Computed values

r2SCAN+U+rVV10 shifted to the HSE06 gap run on TlMnInCl4 (space group P21/m, #11) finished: refractive index at 589 nm (along b) = 2.02, refractive index at 589 nm (nearly perpendicular to the bc plane) = 2.06, refractive index at 589 nm (at 8° from c) = 2.11
r2SCAN+U shifted to the HSE06 gap run on MgAlCrO4 spinel (space group Imma, #74) finished: refractive index at 589 nm (along a) = 1.82, refractive index at 589 nm (along b) = 1.88, refractive index at 589 nm (along c) = 1.85
r2SCAN+U shifted to the HSE06 gap run on KFe3F9 (space group Amm2) finished: refractive index at 589 nm (along a) = 1.54, refractive index at 589 nm (along b) = 1.67, refractive index at 589 nm (along c) = 1.58
r2SCAN+rVV10 shifted to the HSE06 gap run on LaBiS3 (space group P21/c, #14) finished: refractive index at 589 nm (at 20° from c) = 3.09, refractive index at 589 nm (at 26° from a) = 3.39, refractive index at 589 nm (along b) = 3.39